compound	system	functional	remark	result
bare Ta(110)	surface Ta atom (bonded to 10 Ta, and to O of the adsorbate; level with the adsorbate-free surface's top heavy atom; one of 5 alike) beside reacted O3 (split into 3 × O (on Ta)), coverage 0.81 per nm²	RPBE ΔSCF on r2SCAN+rVV10 geometries	other products may be lower	core-level Ta 4f7/2 binding energy (from the Fermi level, calibrated to one measured line) 22.28 eV; core-level Ta 4f7/2 binding-energy shift (relative to the substrate's own line) 0.71 eV
distorted form of the adsorbate-free c-TaN(100) surface	surface Ta atom (bonded to 5 N, and to N of the adsorbate; 0.5 Å below the adsorbate-free surface's top heavy atom; one of 2 alike) beside intact adsorbed Sn(NMe2)4, adsorbed at an areal density of 0.65/nm²	RPBE ΔSCF on r2SCAN+rVV10 geometries	its lab check passed, but had no case like this; the thin slab distorts; the surface is metastable, as it has a lower form; the slab is probably too thin, so it may be 0.4 eV off; its calibration, in a metal, may not carry over; at best metastable, as a reacted form is lower	core-level Ta 4f7/2 binding energy (from the Fermi level, calibrated to one measured line) 23.75 eV